First-principles data

low-cristobalite SiO₂(101) (single-silanol coverage: 4.9 nm⁻²), band of the Si-O stretch of OH bonded to In and Si (one mode per cell) at the reacting site after the step In-O-H* + HfCl4 → In-O-HfCl3* + HCl (earlier: InMe3 binds at O-H and loses Me as CH4, then H2O replaces the grafted group's Me with OH, releasing CH4 (twice)), supercell cross-section 1.6 nm²; rev-vdW-DF2 (remark: the product may have lower forms); average length of the bonds undergoing the stretching vibration: 1.676 Å